Within r²SCAN, Ga2Al2N3As (P3m1) (+3% biaxial strain in the (0001) plane, other dimensions held) is found to have an average distance from each atom to its closest neighbor of 2.015 Å, a shortest center-to-vertex distance in the As coordination polyhedron of 2.316 Å and a maximum distance from As to its first-shell neighbors of 2.521 Å.
Within r²SCAN, NaSrSb (F-43m, no. 216) (on the lattice of NaSrAs) is found to have an average distance from each atom to its closest neighbor of 3.117 Å and an average nearest-neighbor distance at the 8-coordinate Sb site of 3.117 Å.
Sc2S (P63/mmc) (on the lattice of Sc2Se) was studied in r²SCAN, where its average distance from each atom to its closest neighbor equals 2.690 Å and its average nearest-neighbor distance at the 6-coordinate S site equals 2.690 Å.
Within r²SCAN, NiAs-type ScTe (+3% uniaxial strain along [11-20], other dimensions held) is found to have an average distance from each atom to its closest neighbor of 2.966 Å, a shortest center-to-vertex distance in the Te coordination polyhedron of 2.966 Å and a maximum distance from Te to its first-shell neighbors of 2.985 Å.